Calculated properties

According to r²SCAN+U, CuCdO2 [C2/c] has a heat of formation of -1.0 eV/atom.